DFT results

| Crystal | Symmetry | Case | Functional | Result |
|---|---|---|---|---|
| calcite-type CdCO3 | - | biaxially strained by -0.75% in the (10-10) plane | r2SCAN | strain-induced change in total energy 0.668 meV atom⁻¹; mean biaxial stress (tension positive) -0.984 GPa |
| ScBi2BO6 | R3 | - | PET-OMat-S (machine-learned potential) | Voigt–Reuss–Hill shear modulus 29.91 GPa; VRH Young's modulus 78.30 GPa; single-crystal elastic constant C11 177.5 GPa; single-crystal elastic constant C12 90.19 GPa; single-crystal elastic constant C13 33.94 GPa; single-crystal elastic constant C33 60.74 GPa |
| Sr2HfPbO6 | No. 123 | - | PBE | calculated band gap E_g 0.91 eV |
| W2Se3Te | P3m1 | +2% biaxial strain in the (0001) plane | rev-vdW-DF2 | strain-induced change in total energy 10.48 meV atom⁻¹; mean biaxial stress (tension positive) 3.804 GPa |